Computed values

the reaction of H$_{3}$PO$_{4}$ with Hf(OH)$_{3}$–OHf(OH)$_{3}$ (model compound for HfO$_{2}$) that cleaves the Hf–O linkage in aqueous solution (no added explicit water, 1 mol L⁻¹ etchant, pathway initiated by coordination of the incoming group at the metal) was studied in r2SCAN-D4/SMD//B3LYP-D4 (remark: this method missed its lab check; includes the metal's uptake of water; the metal may hold too few waters; forms with a further bridge, which can be much lower, were left out), where its G$_{rel}$ of the 5th TS (Hf-O bond scission, T = 25 °C, referenced to separated reactants) equals -40.4 kJ/mol and its G(product complex) − G(separated reactants) at 25 °C equals -48.0 kJ/mol.